Computed values

B substituting for Si at the Σ5 (210)[001] symmetric tilt grain boundary in fluorite NiSi2, substituting for Si 1.9 Å from the boundary plane, one solute atom per 1.30 nm²; r²SCAN (remark: not checked against measurements); bulk-to-segregation-site energy difference for the solute, substitutional in bulk NiSi$_2$ as reference (negative = exothermic segregation): -0.42 eV
B substituting for Si at the coincidence interface of Si-terminated NiSi2(111) with Ti-terminated TiN(111), on the most loosely packed Si site, 0.88 nm²/solute, 7:12 matched surface cells, rotated 10.9°, TiN strained by -2.8%/-2.8%; r²SCAN (remark: not checked against measurements; an idealized interface, with no sites tried inside the TiN); bulk-to-segregation-site energy difference for the solute, substitutional in bulk NiSi$_2$ as reference (negative = exothermic segregation): 0.32 eV